DFT results

DFT-PBEsol predicts that tetragonal Cu₈Co [I4/mmm] has a formation enthalpy of 0.10 eV per atom.

MACE-MPA-0 (machine-learned potential) gives FeCo2Al3 [I4/mmm] (I4/mmm order with 56% unlike pairs) a formation enthalpy of -0.52 eV per atom.

vdW-DF-cx predicts that tetragonal K₂TeCl₄Br₂ [I4/mmm] has a formation enthalpy of -1.44 eV per atom.

DFT-PBEsol predicts that orthorhombic Mg₂MoO₅ [Cmcm] has a formation enthalpy of -2.36 eV per atom.

DFT-PBEsol gives tetragonal VNi₇Ge₂ [I4/mmm] a formation enthalpy of -0.22 eV per atom.

SevenNet-0 (machine-learned potential) predicts that Mg3CdO4 [R-3m] has a formation enthalpy of -2.27 eV per atom.

DFT-PBEsol gives rhombohedral Pb₄Zn₃Te₇ [R3m] a formation enthalpy of -0.25 eV per atom.

DFT-PBEsol predicts that Y2PdPb [P21/m] has a formation enthalpy of -0.74 eV per atom.

MS-PBEl gives rhombohedral Mg₂Zn₂SSe₃ [R3m] (remark: doubtful: it includes the strain energy of another functional's geometry) a formation enthalpy of -0.97 eV per atom.

N12 gives monoclinic Ru₃Rh₂Co₂ [C2/m] (remark: doubtful: it includes the strain energy of another functional's geometry) a formation enthalpy of 0.10 eV per atom.

PET-OMat-S (machine-learned potential) gives rhombohedral PdAgSn₆ [R3̄] a formation enthalpy of -0.09 eV per atom.

DFT-PBEsol gives orthorhombic LaMnAl₄ [Pmma] a formation enthalpy of -0.36 eV per atom.

PET-OMat-S (machine-learned potential) gives trigonal NiCuIn₂Bi₄ [P3m1] a formation enthalpy of 0.08 eV per atom.

DFT-PBEsol gives tetragonal MgIn₂Se₄ [P4̄2m] a formation enthalpy of -0.71 eV per atom.

PET-OMAD-S (machine-learned potential) predicts that monoclinic Ga₃Al₃P₂Sb₄ [Cm] has a formation enthalpy of -0.19 eV per atom.

vdW-DF-cx gives orthorhombic CaMgCu₄O₆ [Pmm2] (remark: doubtful: it includes the strain energy of another functional's geometry) a formation enthalpy of -1.43 eV per atom.

RPA@r²SCAN gives monoclinic GaAs [P2/m] (remark: doubtful: it includes the strain energy of another functional's geometry) a formation enthalpy of 0.27 eV per atom. As measured, GaAs (F-43m) has a formation enthalpy of -71 kJ/mol (298 K).

r²SCAN+SOC gives hexagonal HfPo [P6₃/mmc] a formation enthalpy of -0.05 eV per atom.

MACE-MPA-0 (machine-learned potential) predicts that tetragonal Pt₅NiAu₄ [P4/mmm] has a formation enthalpy of 0.04 eV per atom.

r²SCAN+D3(BJ) predicts that tetragonal Nb₅Te₂ [I4/mmm] has a formation enthalpy of -0.28 eV per atom.

DFT (LDA) predicts that rhombohedral Ga₃AlBN₅ [R3m] has a formation enthalpy of -0.93 eV per atom.

rev-vdW-DF2 gives trigonal WMo₂S₂Se₄ [P3m1] a formation enthalpy of -0.76 eV per atom.

PET-OMat-S+D3(BJ) (machine-learned potential) predicts that orthorhombic Zr₄N₄BrClI₂ [Ama2] has a formation enthalpy of -1.78 eV per atom.

PBEsol+D3 gives monoclinic Se₂I [C2/m] a formation enthalpy of -0.16 eV per atom.